With r²SCAN, we obtain for orthorhombic Dy2Eu3Si3 (Pnma, no. 62) (remark: 4f levels left out) a calculated E_g of 0.00 eV.
Calculations on monoclinic Cr2Mg2S5 (C2/m, no. 12) with r2SCAN+rVV10 yield a calculated E_g of 1.03 eV.
With r2SCAN+rVV10, we obtain for CuInO(AsO4) (P-1) a calculated E_g of 1.19 eV.
With HSE06, we obtain for monoclinic Ba2AgP2O8 (P21/c, no. 14) a calculated E_g of 1.95 eV.
Calculations on tetragonal Be4Te3Se (P-4m2, no. 115) with r²SCAN yield a calculated E_g of 2.31 eV.
Calculations on CsFe12Si16O48 (P2) with r2SCAN+U+rVV10 yield a calculated E_g of 0.75 eV.
With r2SCAN+U, we obtain for hexagonal FeCuLa2O5 (P-6m2, no. 187) a calculated E_g of 1.77 eV.
With HSE06, we obtain for orthorhombic V4PoTe3 (Pmm2, no. 25) a calculated E_g of 1.15 eV.